Simulation summary

aqueous Si-O scission with F⁻ as the etching species (Si(OSiH3)2(OH)-OH cluster for SiO2), with 3 extra explicit water molecules and 1 M etchant, via an associative route by ωB97M-V/C-PCM//B3LYP-D4 (remark: this method missed its lab check) -> Gibbs free energy of activation ΔG‡ at 25 °C for the greatest climb from the reactants or any previously reached minimum 76.9 kJ/mol, log10(k_Eyring/s⁻¹) per bond at 25 °C with 1 mol/L etchant -0.7
the aqueous cleavage of the Si-B bond of SiH2(OH)-BH3⁻ (a cluster model of boron-doped silicon) by water, 3 further explicit waters, in pure water, direct path with no adduct by PBE0-D3(BJ)/SMD//B3LYP-D4 (remark: this method missed its lab check) -> Gibbs free energy of activation ΔG‡ at 25 °C for the greatest climb from the reactants or any previously reached minimum 129.8 kJ/mol, common logarithm of the transition-state theory (TST) rate per bond per second in pure water at 25 °C -10.0
aqueous cleavage of the B-N bond of B(OH)2-NHBH2 (a cluster model of boron nitride) by water, associative pathway in pure water, 3 extra explicit H2O by ωB97M-V/C-PCM//B3LYP-D4 (remark: this method missed its lab check; a lower path may exist) -> Gibbs free energy of activation ΔG‡ at 25 °C for the greatest climb from the reactants or any previously reached minimum 122.8 kJ/mol, common logarithm of the transition-state theory (TST) rate per bond per second in pure water at 25 °C -8.7
aqueous Si-Ge oxidation by CH3CO3H (SiGe cluster model: SiH2(OH)-GeH3), concerted oxidation pathway, an alternative to the lowest one located, 3 additional explicit waters, etchant concentration 1 mol/L by PBE0-D3(BJ)/SMD//B3LYP-D4 (remark: this method missed its lab check; ωB97M-V's barriers for Ge and SiGe are far above those from measured etch rates) -> Gibbs free energy of activation ΔG‡ at 25 °C for the greatest climb from the reactants or any previously reached minimum 83.3 kJ/mol
hydrolytic Si–N scission by liquid H2O in a SiH(OH)2-NHSiH3 cluster representing silicon nitride, extra explicit H2O: 3, medium: pure water, path: associative, not the lowest found by PBE0-D3(BJ)/SMD//B3LYP-D4 (remark: this method missed its lab check; ωB97M-V's Si-N barriers are far below those from measured etch rates) -> Gibbs free energy of activation ΔG‡ at 25 °C for the greatest climb from the reactants or any previously reached minimum 80.6 kJ/mol
splitting of the germanium–hydrogen bond of Ge(SiH3)2F–H (a cluster mimicking SiGe) by HF dissolved in water, with 3 extra explicit water molecules and 1 M etchant, via an associative route by ωB97M-V/C-PCM//B3LYP-D4 (remark: this method missed its lab check; ωB97M-V's barriers for Ge and SiGe are far above those from measured etch rates) -> Gibbs free energy of activation ΔG‡ at 25 °C for the greatest climb from the reactants or any previously reached minimum 129.7 kJ/mol, log10(k_Eyring/s⁻¹) per bond at 25 °C with 1 mol/L etchant -9.9
cleavage of the Si–H bond in the Si(GeH3)2F–H cluster model of SiGe by HF2⁻ in aqueous solution, 1 M etchant, 3 more waters treated explicitly, associative channel, distinct from the lowest-lying path found by ωB97M-V/C-PCM//B3LYP-D4 (remark: this method missed its lab check; rough, as a constrained structure stands in for a saddle) -> Gibbs free energy of activation ΔG‡ at 25 °C for the greatest climb from the reactants or any previously reached minimum 64.6 kJ/mol
cleavage of the Si-O bond in the hydrogen silsesquioxane model cluster SiH3-OSiH3 by aqueous H3PO4, 3 more waters included explicitly, 1 mol dm⁻³ etchant, proceeds directly with no adduct by PBE0-D3(BJ)/SMD//B3LYP-D4 (remark: this method missed its lab check; a lower path may exist) -> Gibbs free energy of activation ΔG‡ at 25 °C for the greatest climb from the reactants or any previously reached minimum 55.7 kJ/mol, log10(k_Eyring/s⁻¹) per bond at 25 °C with 1 mol/L etchant 3.0
the aqueous oxidation of the Si-Ge bond of SiH-Ge at a corner of a ten-atom cage cut from silicon and capped with H, as on a (111) face, with Si elsewhere (a cluster model of SiGe) by H2O2, 3 further explicit waters, etchant at 1 mol/L, an alternative to the lowest path found, one-step oxidation by ωB97M-V/SMD//B3LYP-D4 (remark: this method missed its lab check; ωB97M-V's barriers for Ge and SiGe are far above those from measured etch rates) -> Gibbs free energy of activation ΔG‡ at 25 °C for the greatest climb from the reactants or any previously reached minimum 140.1 kJ/mol
hydrolytic scission of the Si–O linkage of Si(OSiH3)2(NH2)-OSiH3, a molecular model of silicon oxynitride, facilitated by H3PO4 in aqueous medium, with 3 extra explicit water molecules and 1 M etchant, via an associative route by r2SCAN-D4/SMD//B3LYP-D4 (remark: this method missed its lab check) -> Gibbs free energy of activation ΔG‡ at 25 °C for the greatest climb from the reactants or any previously reached minimum 28.7 kJ/mol, log10(k_Eyring/s⁻¹) per bond at 25 °C with 1 mol/L etchant 7.8
aqueous Ge–N bond cleavage by HF and H3O⁺ in the Ge(OH)3-NHGe(OH)3 cluster model of an oxidized germanium nitride surface, 3 additional explicit water molecules, 1 M preassociated etchant, associative pathway by PBE0-D3(BJ)/SMD//B3LYP-D4 (remark: this method missed its lab check) -> Gibbs free energy of activation ΔG‡ at 25 °C for the greatest climb from the reactants or any previously reached minimum 30.8 kJ/mol, log10 of the per-bond transition state theory rate in s⁻¹ at 25 °C with 1 M preformed etchant complex 7.4
aqueous cleavage of the Si-O bond of Si(OSiH3)2(SiH3)-OSiH3 (a cluster model of silicon's native oxide) by water (helped by H3PO4), 3 more waters included explicitly, 1 mol dm⁻³ etchant, proceeds directly with no adduct by r2SCAN-D4/SMD//B3LYP-D4 (remark: this method missed its lab check) -> Gibbs free energy of activation ΔG‡ at 25 °C for the greatest climb from the reactants or any previously reached minimum 91.2 kJ/mol, log10(k_Eyring/s⁻¹) per bond at 25 °C with 1 mol/L etchant -3.2
aqueous oxidation of the Si-H bond of Si(SiH3)2F-H (a cluster model of silicon) by H2O2 with HF, 3 further explicit waters, etchant at 1 mol/L, its parts already together, an alternative to the lowest path found, multistep oxidation by r2SCAN-D4/SMD//B3LYP-D4 (remark: this method missed its lab check) -> Gibbs free energy of activation ΔG‡ at 25 °C for the greatest climb from the reactants or any previously reached minimum 63.7 kJ/mol
aqueous cleavage of the Si-F bond of Si(OSiH3)(OH)2-F (a cluster model of fluorinated SiO2) by water, associative pathway in pure water, 3 extra explicit H2O by DLPNO-CCSD(T)/CBS//B3LYP-D4 plus ωB97M-V/SMD solvation (remark: this method missed its lab check) -> Gibbs free energy of activation ΔG‡ at 25 °C for the greatest climb from the reactants or any previously reached minimum 84.4 kJ/mol, common logarithm of the transition-state theory (TST) rate per bond per second in pure water at 25 °C -2.0
the aqueous cleavage of the Si-O bond of Si(OSiH3)2(SiH3)-OSiH3 (a cluster model of silicon's native oxide) by acid hydrolysis with H3O⁺, 3 further explicit waters, etchant at 1 mol/L, associative path by ωB97M-V/C-PCM//B3LYP-D4 (remark: this method missed its lab check; probably too high, as the hydronium must stay beside the bond) -> Gibbs free energy of activation ΔG‡ at 25 °C for the greatest climb from the reactants or any previously reached minimum 97.2 kJ/mol, log10(k_Eyring/s⁻¹) per bond at 25 °C with 1 mol/L etchant -4.2
Ge-Ge bond breaking in GeH(GeH3)(SiH3)-GeH3 (cluster model of SiGe, etchant: HF, solvent: water), 3 more waters included explicitly, 1 mol dm⁻³ etchant, proceeds directly with no adduct by r2SCAN-D4/SMD//B3LYP-D4 (remark: this method missed its lab check; ωB97M-V's barriers for Ge and SiGe are far above those from measured etch rates) -> Gibbs free energy of activation ΔG‡ at 25 °C for the greatest climb from the reactants or any previously reached minimum 162.1 kJ/mol, log10(k_Eyring/s⁻¹) per bond at 25 °C with 1 mol/L etchant -15.6
aqueous cleavage of the Si-C bond of Si(OH)3-C2H5 (a cluster model of a low-k film, as made or after a plasma) by HF, 3 further explicit waters, etchant at 1 mol/L, an alternative to the lowest path found, dissociative path by ωB97M-V/SMD//B3LYP-D4 (remark: this method missed its lab check; a structure keeps a stray imaginary mode) -> Gibbs free energy of activation ΔG‡ at 25 °C for the greatest climb from the reactants or any previously reached minimum 172.1 kJ/mol
Si-Si bond breaking in SiH2(OH)-Si(GeH3)3 (cluster model of SiGe, etchant: HF, solvent: water), 1 M etchant, 3 more waters treated explicitly, associative channel, distinct from the lowest-lying path found by PBE0-D3(BJ)/SMD//B3LYP-D4 (remark: this method missed its lab check) -> Gibbs free energy of activation ΔG‡ at 25 °C for the greatest climb from the reactants or any previously reached minimum 75.1 kJ/mol
aqueous cleavage of the Si-O bond of Si(CH2SiH3)(OH)2-OSiH3 (a cluster model of a low-k film or a silane's monolayer) by HF, 1 M etchant, 3 more waters treated explicitly, associative channel, distinct from the lowest-lying path found by r2SCAN-D4/SMD//B3LYP-D4 (remark: this method missed its lab check) -> Gibbs free energy of activation ΔG‡ at 25 °C for the greatest climb from the reactants or any previously reached minimum 57.5 kJ/mol
aqueous cleavage of the B-O bond of B(OH)2-OPO(OH)2 (a cluster model of borophosphosilicate glass) by water (helped by H3PO4), with 3 extra explicit water molecules and 1 M etchant, via an associative route by ωB97M-V/C-PCM//B3LYP-D4 (remark: this method missed its lab check) -> Gibbs free energy of activation ΔG‡ at 25 °C for the greatest climb from the reactants or any previously reached minimum 42.2 kJ/mol, log10(k_Eyring/s⁻¹) per bond at 25 °C with 1 mol/L etchant 5.4
aqueous Si-Ge oxidation by CH3CO3H (SiGe cluster model: SiH(GeH3)(SiH3)-GeH3), oxidation in a single elementary step, 1 molar etchant, 3 more waters included explicitly by r2SCAN-D4/SMD//B3LYP-D4 (remark: this method missed its lab check; ωB97M-V's barriers for Ge and SiGe are far above those from measured etch rates) -> Gibbs free energy of activation ΔG‡ at 25 °C for the greatest climb from the reactants or any previously reached minimum 79.3 kJ/mol, log10(k_Eyring/s⁻¹) per bond at 25 °C with 1 mol/L etchant -1.1
water attack on Ge(GeH3)2(SiH3)–H (molecular model of SiGe) with Ge–H bond scission in the aqueous phase, +3 explicit H2O, pure H2O, direct, no adduct by ωB97M-V/C-PCM//B3LYP-D4 (remark: this method missed its lab check; ωB97M-V's barriers for Ge and SiGe are far above those from measured etch rates) -> Gibbs free energy of activation ΔG‡ at 25 °C for the greatest climb from the reactants or any previously reached minimum 212.4 kJ/mol, common logarithm of the transition-state theory (TST) rate per bond per second in pure water at 25 °C -24.4
the aqueous cleavage of the Si-N bond of Si(NHSiH3)3-NH2 (a cluster model of silicon nitride) by water (helped by ethylenediamine), 3 further explicit waters, etchant at 1 mol/L, an alternative to the lowest path found, associative path by LC-ωPBE-D3(BJ)/SMD//B3LYP-D4 (remark: this method missed its lab check; ωB97M-V's Si-N barriers are far below those from measured etch rates) -> Gibbs free energy of activation ΔG‡ at 25 °C for the greatest climb from the reactants or any previously reached minimum 70.2 kJ/mol
the aqueous cleavage of the Si-O bond of Si(OH)2-O in the ring Si(OH)2O(SiH2O)4 (a cluster model of SiO2) by water, 3 further explicit waters, in pure water, associative path by LC-ωPBE-D3(BJ)/SMD//B3LYP-D4 (remark: this method missed its lab check) -> Gibbs free energy of activation ΔG‡ at 25 °C for the greatest climb from the reactants or any previously reached minimum 78.3 kJ/mol, common logarithm of the transition-state theory (TST) rate per bond per second in pure water at 25 °C -0.9